(2×1) phase of Br-covered Si(001), neutral Pb atom on Si's site, surface cell area 2.36 nm²
functional: r2SCAN+rVV10
⟨d(Pb–host)⟩ for the bonds of Pb in the top atomic layer: 2.65 angstrom
average bond length between Pb in the second atomic layer and its host neighbors: 2.61 angstrom
average Pb bond length to host neighbours, layer 3 (between dimer rows): 2.59 angstrom
mean Pb–host bond length at a layer-3 site under a dimer row: 2.58 angstrom
average length of the Pb–host bonds in the fourth atomic layer, in the trough between dimer rows: 2.60 angstrom
⟨d(Pb–host)⟩, layer 4, under a dimer row: 2.56 angstrom